DFT results

| crystal | system | theory | remark | result |
|---|---|---|---|---|
| N(CH3)2 on Ru/Si-terminated RuSi(110) (CsCl type) with 6.2 C/nm² precoverage | supercell area of 0.97 nm² | rev-vdW-DF2 | the surface itself rearranges; may include a further rebuilding of the surface | minimum adsorbate–surface N–Si distance 1.71 Å; r_max(C–H), adsorbate-internal bonds 1.11 Å; r_max(C–N), adsorbate-internal bonds 1.46 Å |
| NH2 adsorbed on Si-terminated tetragonal WSi2(112) precovered with 7.2 N per nm² | 1.24 nm² cell | rev-vdW-DF2 | the surface itself rearranges | minimum adsorbate–surface N–Si distance 1.70 Å; d_N–H of the adsorbed species 1.02 Å |